DFT results

Within DFT-PBEsol, Ag$_4$Cu$_3$Pt (Pmmm) is found to have a speed of sound (shear waves, polycrystal) of 1.948 km s⁻¹ and a Debye temperature from elastic constants of 267.8 K.
Ag2In2Se3S (Pc) was studied in MACE-MPA-0 (machine-learned potential), where its speed of sound (shear waves, polycrystal) equals 1.541 km s⁻¹ and its Debye temperature from elastic constants equals 169.7 K.
Within MACE-MPA-0 (machine-learned potential), FeMn$_2$Ni$_4$Pt (Cmmm) (remark: doubtful: it relaxed to a cell whose proportions differ from the given one's by over 8%) is found to have a speed of sound (shear waves, polycrystal) of 2.781 km s⁻¹ and a Debye temperature from elastic constants of 400.0 K.
Mg$_2$Sc$_4$SiSn$_3$ (Amm2) was studied in PET-OMat-S (machine-learned potential), where its speed of sound (shear waves, polycrystal) equals 2.997 km s⁻¹ and its Debye temperature from elastic constants equals 351.9 K.
S$_7$SeZr$_4$ (R3m) was studied in DFT-PBEsol, where its speed of sound (shear waves, polycrystal) equals 2.630 km s⁻¹ and its Debye temperature from elastic constants equals 305.2 K.
Cu$_3$FeZr$_4$ (P4/mmm) was studied in DFT-PBEsol, where its speed of sound (shear waves, polycrystal) equals 2.007 km s⁻¹ and its Debye temperature from elastic constants equals 265.7 K.
Au3Al3Se5S (Cm) was studied in MACE-MPA-0 (machine-learned potential), where its speed of sound (shear waves, polycrystal) equals 1.729 km s⁻¹ and its Debye temperature from elastic constants equals 204.2 K.
Experiment gives MoO3 (Pnma) a Debye temperature of 340 K (calorimetric, specific heat). MoO$_3$ (P4/nmm) was studied in DFT-PBEsol, where its speed of sound (shear waves, polycrystal) equals 4.240 km s⁻¹ and its Debye temperature from elastic constants equals 580.6 K.
Within PET-OMat-S+D3(BJ) (machine-learned potential), Cu4CoSnSiS7 (P1) (remark: not the ground state) is found to have a speed of sound (shear waves, polycrystal) of 2.541 km s⁻¹ and a Debye temperature from elastic constants of 323.5 K.
Mn6SiGe3 (R3m) was studied in PET-OMat-S (machine-learned potential), where its speed of sound (shear waves, polycrystal) equals 3.275 km s⁻¹ and its Debye temperature from elastic constants equals 453.1 K.
Within DFT-r2SCAN, AsGaInP (P1) is found to have a speed of sound (shear waves, polycrystal) of 2.467 km s⁻¹ and a Debye temperature from elastic constants of 279.4 K.
Ba$_3$Cu$_2$O$_6$Sr (C2) was studied in MACE-MPA-0 (machine-learned potential), where its speed of sound (shear waves, polycrystal) equals 2.721 km s⁻¹ and its Debye temperature from elastic constants equals 351.7 K.